Computed values

perovskite-phase CaTiO3 with Al occupying 1 of the Ti sites and F occupying 1 of the O sites in 8 formula units, lowest arrangement found, stress-free, space group P1 | DFT-LDA (remark: not checked against measurements) | computed bandgap energy: 2.36 eV
CCHC(C)O + O → CCC(C)O + OH reaction with all species adsorbed on Mo(110) | optB88-vdW//rev-vdW-DF2 (remark: the same calculation in rev-vdW-DF2 missed its lab check) | ΔE‡ from the separately adsorbed reactants: 2.19 eV
HNMe2 adsorbed on Si0.5Ge0.5(100)-(2×1), with one Cl on each dimer atom, coverage 0.82 per nm², intact | r²SCAN+rVV10 (remark: not checked against measurements; one random arrangement of the alloy; a bond of the surface opens) | energy of adsorption, negative when adsorption is favorable: -0.59 eV
interstitial H at the coincidence interface of Si-terminated CoSi2(111) with bcc Ta(110), one solute atom per 1.22 nm², matched at 5:8 surface cells, rotated by 24.7°, Ta strained by 0.5% and -1.5% | RPBE (remark: not checked against measurements; an idealized interface, with no sites tried inside the Ta) | E_seg at the most stable site, relative to a bulk CoSi2 interstitial site (negative = bound): -1.15 eV
phosphosilicate glass (PSG) with P:Si = 1:8 (Si32P4O74 model), reaction P-O + H2O → P-OH + H-O of one molecule with one P-O bond, at one 1.56 Å bond picked for a low transition state, with the attacked P bonded to 4 O, and the leaving O to 1 P and 1 Si at an angle of 153° to the bond | transition-state theory on r²SCAN+rVV10 (remark: not checked against measurements; the glass is a bond-switching model; other bonds change too; the highest of 2 saddles; the H passes by way of another atom; rough, as the saddle's unstable mode wasn't resolved; a higher saddle may lie on the way; no tunnelling or back reaction) | log₁₀(k0/s⁻¹) at 900 °C, with the zero-point term absorbed into the prefactor k0: 12.1
low-density a-InGaZnO4 (ρ = 4.75 g/cm³), Zn atom (neighbours O at 1.81, 1.86 and 2.03 Å; nearest metal In at 3.13 Å; 2.93 Å from the defect) at an O vacancy (charge +2; the missing O was bonded to 2 In, 1 Ga and 1 Zn; nearest metals Ga at 2.1 Å, In at 2.2 Å, In at 2.7 Å, Zn at 2.9 Å and Ga at 3.1 Å) | r²SCAN ΔSCF (remark: not checked against measurements; a learned potential made the glass; includes a lasting rearrangement of the glass; without the cell's charged background, about 0.2 eV higher per unit of positive charge) | XPS chemical shift ΔEb of the Zn 2p level relative to its mean in the defect-free film: 0.85 eV
iPrOH adsorbed on dried amorphous SiO2, with strained, exposed Si and 1.4 free OH per nm², coverage 0.69 per nm², reacted: split into C3H7O (on Si) and H (on O), 1 O-H bond opened | r²SCAN+rVV10 (remark: this method missed its lab check; one small patch, and a learned potential made the glass; the surface is metastable, as it has a lower form; other products may be lower) | reactive adsorption energy E_ads vs. gas-phase adsorbate (more negative = stronger binding): -2.45 eV
Ir adatom on Al(111) | transition-state theory on PBEsol (remark: the same calculation in r2SCAN+rVV10 missed its lab check on barriers; the adatom is metastable, as it's lower once it enters or rearranges the surface; the prefactor is assumed, and may be tenfold off) | k_hop per path along the easiest direction (T = 25 °C): 4.7e+08 s⁻¹ | k_hop per path along the easiest direction (T = 100 °C): 3.9e+09 s⁻¹ | k_hop per path along the easiest direction (T = 250 °C): 4.9e+10 s⁻¹ | k_hop per path along the easiest direction (T = 400 °C): 2.1e+11 s⁻¹
pair of neutral Zr and Hg atoms in vacuum, lowest electronic state found, positive if the Hg end is positive | scalar-relativistic r²SCAN | dipole moment with the atoms 0.35 Å apart: -0.90 D | dipole moment with the atoms 0.4 Å apart: -5.13 D | dipole moment with the atoms 0.45 Å apart: -1.62 D | dipole moment with the atoms 0.5 Å apart: -2.23 D | dipole moment with the atoms 0.6 Å apart: -5.77 D | dipole moment with the atoms 0.7 Å apart: -5.29 D
one Co atom adsorbed on Si(111) with each topmost Si atom capped by a single H | r²SCAN+rVV10 (remark: this method missed its lab check on metal adatoms; the adatom is metastable, as it's lower once it enters or rearranges the surface; it lies within the top layers, so is no ordinary adatom) | adatom adsorption energy E_ads (gas-phase atom as zero, negative if bound): -3.112 eV
the reaction CH3CH* + O* → CH3C* + OH* on Ir(211) | RPBE//rev-vdW-DF2 (remark: not checked against measurements) | reaction energy for separately adsorbed reactants and products: -0.16 eV
decomposition of surface-bound CH3C(CH3)(O)N to surface-bound CH3C(CH3)O and nitrogen adatom on Cu(111) | harmonic transition-state theory on r²SCAN+rVV10//rev-vdW-DF2 (remark: the same calculation in rev-vdW-DF2 missed its lab check on barriers) | lg(k_fwd/s⁻¹) at 200 °C: 5.1 | lg(k_fwd/s⁻¹) at 300 °C: 6.7 | lg(k_fwd/s⁻¹) at 400 °C: 7.8 | base-10 logarithm of the per-site reverse rate constant in s⁻¹ at 300 °C and unit coverages: 11.4
amorphous indium-zinc oxide (1:3 In:Zn), O atom (neighbours Zn at 1.89 Å (which has 4 O), Zn at 2.07 Å (5 O), In at 2.10 Å (6 O), In at 2.42 Å (6 O); 2.61 Å from the defect) at interstitial H (charge -1; as H on metal; nearest metals Zn at 1.6 Å, Zn at 1.9 Å, In at 2.9 Å, Zn at 3.0 Å and Zn at 3.0 Å) | LAK ΔSCF on r²SCAN geometries (remark: not checked against measurements; a learned potential made the glass; usually not the lowest form at this charge; without the cell's charged background, about 0.2 eV higher per unit of positive charge) | XPS chemical shift ΔEb of the O 1s level relative to its mean in the defect-free film: -0.75 eV
amorphous HfO2 with a surface F density of 6.7 nm⁻², reaction aniline → NHPh* + H* (by N-H scission), 1.19 nm² cell | HSE06-D3(BJ)//r²SCAN+rVV10 (remark: r2SCAN+rVV10 missed its lab check on barriers; includes a rearrangement of the surface; one patch of a glass that a learned potential made; the slab has a lower form) | ETS − EIS, with the adsorbed state as initial state (IS): 1.31 eV
surface decomposition of SiBr2I2* to SiBr2I* + I* on the Si termination of TiSi2(111) in the C54 phase | harmonic transition-state theory on rev-vdW-DF2 (remark: this method missed its lab check on barriers) | lg(k_fwd/s⁻¹) at 200 °C: 12.0 | lg(k_fwd/s⁻¹) at 300 °C: 12.2 | lg(k_fwd/s⁻¹) at 400 °C: 12.3 | base-10 logarithm of the per-site reverse rate constant in s⁻¹ at 300 °C and unit coverages: 0.9 | log₁₀ of the surface reaction probability per collision from the gas phase at 300 °C: -0.2
amorphous 1:1:2 indium-gallium-zinc oxide, O atom (bonded to 1 In, 2 Ga and 1 Zn; 3.98 Å from the defect) at interstitial H (charge +1; as a hydroxyl; nearest metals Zn at 2.6 Å, In at 2.6 Å, In at 2.8 Å, Zn at 2.8 Å and Ga at 3.0 Å) | r2SCAN meta-GGA (remark: not checked against measurements; a learned potential made the glass; without the cell's charged background, about 0.2 eV higher per unit of positive charge; with the core hole its sign may differ) | initial-state oxygen 1s core-electron binding energy minus its mean value in the film without defects: 0.22 eV | initial-state O 1s core-level binding energy shift relative to the same atom in the defect-free structure: -0.37 eV